compound  system  theory  remark  adsorption energy, negative when adsorption is favourable [eV]
tBuCOOH adsorbed on amorphous SiO2 with 4.1 F per nm²  0.69 intact molecules per nm²  ωB97M-V//r²SCAN+rVV10  not checked against measurements; one small patch, and a learned potential made the glass; the surface is metastable, as it has a lower form  -0.72
TMA adsorbed on Si(100)-(2×1) with one Cl on each dimer atom  0.85 intact molecules per nm²  RPA@PBEsol//r²SCAN+rVV10  not checked against measurements; counts from the monomer, though the vapour can be largely dimers; at best metastable, as a reacted form is lower in r2SCAN+rVV10  -0.28
FNO adsorbed on the hydroxylated (0001) surface of α-Al2O3, with 15.3 bridging OH groups per nm²  0.73 intact molecules per nm²  HSE06-D3//r²SCAN+rVV10  not checked against measurements  -0.43
HBr precursor or reactant on a fluorinated monoclinic HfO2(-111) surface with 18.3 fluorine atoms per nm²  0.76 intact molecules per nm²  RPBE-D3//r²SCAN+rVV10  not checked against measurements; the surface is metastable, as it has a lower form  -0.14